Calculated properties

compound & space group & case & theory & median phonon mean free path for heat conduction [nm] & median group velocity v_g of the heat carriers [km/s] & median lifetime of heat-carrying phonons [ps] \\
\hline
NaTa3O8 & #72 & 300 K & DFT (r2SCAN) & 7.5 & 2.8 & 2.7 \\
Cu2CdGeTe2Se2 & #5 & 300 K & r2SCAN+rVV10 & 110 & 2.0 & 47 \\